{"compound": "V6CN2", "space_group": "P312", "method": "HSE06", "elastic constant C33 [GPa]": 530.6, "elastic constant C44 [GPa]": 167.4, "VRH Poisson's ratio": 0.270, "isotropic aggregate V_P [km/s]": 9.128, "polycrystalline shear wave velocity [km/s]": 5.123, "Debye temperature Θ_D from the average sound velocity [K]": 782.2}
{"compound": "Mg2IrCu3", "space_group": "R-3m", "method": "PBEsol", "elastic constant C33 [GPa]": 238.9, "elastic constant C44 [GPa]": 45.88, "intraband plasma frequency ω_p (isotropic average) [eV]": 4.602, "Drude plasma frequency for light polarized in the basal plane [eV]": 4.760, "ħω_p,c [eV]": 4.269, "bulk resistivity × MFP, directional mean [10⁻¹⁶ Ω m²]": 12.19}
{"compound": "CaRhO6I", "space_group": "P312", "method": "PBEsol", "elastic constant C33 [GPa]": 111.1, "elastic constant C44 [GPa]": 45.85, "VRH Poisson's ratio": 0.290, "isotropic aggregate V_P [km/s]": 5.823, "polycrystalline shear wave velocity [km/s]": 3.167, "Debye temperature Θ_D from the average sound velocity [K]": 448.9}
{"compound": "Y2ZnNiB2N2", "space_group": "P-4m2", "method": "PBEsol", "elastic constant C33 [GPa]": 387.3, "elastic constant C44 [GPa]": 105.1, "VRH Poisson's ratio": 0.251, "isotropic aggregate V_P [km/s]": 7.086, "polycrystalline shear wave velocity [km/s]": 4.084, "Debye temperature Θ_D from the average sound velocity [K]": 597.2}
{"compound": "RbCaSbBr6", "space_group": "P312", "method": "PBEsol", "elastic constant C33 [GPa]": 8.62, "elastic constant C44 [GPa]": 4.97, "VRH Poisson's ratio": 0.333, "isotropic aggregate V_P [km/s]": 2.136, "polycrystalline shear wave velocity [km/s]": 1.070, "Debye temperature Θ_D from the average sound velocity [K]": 105.8}
{"compound": "Zn4Ag4Ge", "space_group": "I4/mmm", "method": "PBEsol", "elastic constant C33 [GPa]": 114.7, "elastic constant C44 [GPa]": 25.55, "VRH Poisson's ratio": 0.403, "isotropic aggregate V_P [km/s]": 3.809, "polycrystalline shear wave velocity [km/s]": 1.539, "Debye temperature Θ_D from the average sound velocity [K]": 207.6}
{"compound": "PtPbBiO6", "space_group": "P312", "method": "HSE03", "elastic constant C33 [GPa]": 105.0, "elastic constant C44 [GPa]": 53.46, "VRH Poisson's ratio": 0.291, "isotropic aggregate V_P [km/s]": 4.332, "polycrystalline shear wave velocity [km/s]": 2.350, "Debye temperature Θ_D from the average sound velocity [K]": 325.9}
{"compound": "Rh4NiRuAl6", "space_group": "I4/mmm", "method": "PBEsol", "elastic constant C33 [GPa]": 314.4, "elastic constant C44 [GPa]": 122.5, "VRH Poisson's ratio": 0.281, "isotropic aggregate V_P [km/s]": 6.654, "polycrystalline shear wave velocity [km/s]": 3.670, "Debye temperature Θ_D from the average sound velocity [K]": 519.1}
{"compound": "HfZrS2Te2", "space_group": "P3m1", "method": "rVV10", "elastic constant C33 [GPa]": 35.44, "elastic constant C44 [GPa]": 5.98, "VRH Poisson's ratio": 0.290}
{"compound": "Li2ScGaTe4", "space_group": "I-4", "method": "PBEsol", "elastic constant C33 [GPa]": 35.94, "elastic constant C44 [GPa]": 9.03, "VRH Poisson's ratio": 0.381, "isotropic aggregate V_P [km/s]": 2.910, "polycrystalline shear wave velocity [km/s]": 1.276, "Debye temperature Θ_D from the average sound velocity [K]": 136.3}
{"compound": "ZrTiZn2Si4", "space_group": "P4mm", "method": "PBEsol", "elastic constant C33 [GPa]": 203.5, "elastic constant C44 [GPa]": 90.07, "VRH Poisson's ratio": 0.222, "isotropic aggregate V_P [km/s]": 6.737, "polycrystalline shear wave velocity [km/s]": 4.027, "Debye temperature Θ_D from the average sound velocity [K]": 541.5}
{"compound": "LaAuAl", "space_group": "P-62m", "method": "PBEsol", "elastic constant C33 [GPa]": 145.9, "elastic constant C44 [GPa]": 49.51, "VRH Poisson's ratio": 0.316, "isotropic aggregate V_P [km/s]": 3.794, "polycrystalline shear wave velocity [km/s]": 1.968, "Debye temperature Θ_D from the average sound velocity [K]": 232.2}
{"compound": "WZ GaAs", "method": "r2SCAN", "elastic constant C33 [GPa]": 166.7, "elastic constant C44 [GPa]": 38.23, "VRH Poisson's ratio": 0.233, "Vickers hardness predicted by an empirical model [GPa]": 7.068, "isotropic aggregate V_P [km/s]": 5.047, "polycrystalline shear wave velocity [km/s]": 2.978, "measured": "GaAs (F-43m): Poisson's ratio = 0.24, Knoop hardness = 750 kgf/mm² (300 K), longitudinal speed of sound = 5.12 km/s, transverse speed of sound = 3.35 km/s (300 K)"}
{"compound": "La2NiInC", "space_group": "P4/mmm", "method": "PBEsol", "elastic constant C33 [GPa]": 212.7, "elastic constant C44 [GPa]": 38.90, "intraband plasma frequency ω_p (isotropic average) [eV]": 3.593, "Drude plasma frequency for light polarized in the basal plane [eV]": 3.166, "ħω_p,c [eV]": 4.322, "bulk resistivity × MFP, directional mean [10⁻¹⁶ Ω m²]": 15.53}
{"compound": "LaZnSi", "space_group": "P63/mmc", "method": "PBEsol", "elastic constant C33 [GPa]": 122.1, "elastic constant C44 [GPa]": 63.76, "intraband plasma frequency ω_p (isotropic average) [eV]": 3.498, "Drude plasma frequency for light polarized in the basal plane [eV]": 3.788, "ħω_p,c [eV]": 2.831, "bulk resistivity × MFP, directional mean [10⁻¹⁶ Ω m²]": 15.59}
{"compound": "Zr2NiAs4", "space_group": "P-4m2", "method": "HSE06", "elastic constant C33 [GPa]": 178.3, "elastic constant C44 [GPa]": 76.56, "VRH Poisson's ratio": 0.289, "isotropic aggregate V_P [km/s]": 5.532, "polycrystalline shear wave velocity [km/s]": 3.014, "Debye temperature Θ_D from the average sound velocity [K]": 384.3}
{"compound": "LuInN2", "space_group": "I4_1/amd", "method": "PBEsol", "elastic constant C33 [GPa]": 319.6, "elastic constant C44 [GPa]": 124.0, "VRH Poisson's ratio": 0.248, "isotropic aggregate V_P [km/s]": 5.644, "polycrystalline shear wave velocity [km/s]": 3.268, "Debye temperature Θ_D from the average sound velocity [K]": 459.9}
{"compound": "YGaGe2", "space_group": "P4/mmm", "method": "PBEsol", "elastic constant C33 [GPa]": 110.2, "elastic constant C44 [GPa]": 45.12, "intraband plasma frequency ω_p (isotropic average) [eV]": 7.315, "Drude plasma frequency for light polarized in the basal plane [eV]": 7.443, "ħω_p,c [eV]": 7.051, "bulk resistivity × MFP, directional mean [10⁻¹⁶ Ω m²]": 9.651}
{"compound": "Y2ScGa6", "space_group": "P6/mmm", "method": "HSE06", "elastic constant C33 [GPa]": 117.9, "elastic constant C44 [GPa]": 55.32, "VRH Poisson's ratio": 0.195, "isotropic aggregate V_P [km/s]": 5.282, "polycrystalline shear wave velocity [km/s]": 3.251, "Debye temperature Θ_D from the average sound velocity [K]": 391.8}
{"compound": "CaPtP", "space_group": "I41md", "method": "HSE06", "elastic constant C33 [GPa]": 215.2, "elastic constant C44 [GPa]": 43.46, "VRH Poisson's ratio": 0.326, "isotropic aggregate V_P [km/s]": 4.649, "polycrystalline shear wave velocity [km/s]": 2.361, "Debye temperature Θ_D from the average sound velocity [K]": 292.6}
{"compound": "Nb4Cr", "space_group": "I4/m", "method": "r2SCAN", "elastic constant C33 [GPa]": 255.2, "elastic constant C44 [GPa]": 2.02, "VRH Poisson's ratio": 0.464, "isotropic aggregate V_P [km/s]": 4.897, "polycrystalline shear wave velocity [km/s]": 1.274, "Debye temperature Θ_D from the average sound velocity [K]": 169.3}
{"compound": "Ir2CuAl4", "space_group": "R-3m", "method": "HSE06", "elastic constant C33 [GPa]": 289.9, "elastic constant C44 [GPa]": 64.60, "VRH Poisson's ratio": 0.299, "isotropic aggregate V_P [km/s]": 5.549, "polycrystalline shear wave velocity [km/s]": 2.971, "Debye temperature Θ_D from the average sound velocity [K]": 404.3}
{"compound": "V2InN", "space_group": "P6_3/mmc", "method": "PBEsol", "elastic constant C33 [GPa]": 287.1, "elastic constant C44 [GPa]": 102.7, "VRH Poisson's ratio": 0.273, "isotropic aggregate V_P [km/s]": 6.275, "polycrystalline shear wave velocity [km/s]": 3.507, "Debye temperature Θ_D from the average sound velocity [K]": 497.0}
{"compound": "Ti4GeC2S", "space_group": "P-6m2", "method": "PBEsol", "elastic constant C33 [GPa]": 341.2, "elastic constant C44 [GPa]": 151.5, "VRH Poisson's ratio": 0.207, "isotropic aggregate V_P [km/s]": 8.147, "polycrystalline shear wave velocity [km/s]": 4.953, "Debye temperature Θ_D from the average sound velocity [K]": 700.8}